Calculated properties

| crystal | symmetry | case | method | remark | ΔE_sub [eV] |
|---|---|---|---|---|---|
| hexagonal InGaO3 | P63/mmc | Na substituting for In, 1 in 6 | DFT-r2SCAN | - | 4.69 |
| PtCoO2 | R-3m | F substituting for O, 1 in 14 | DFT-HSE06 | doubtful: it includes the strain energy of another functional's geometry | 1.49 |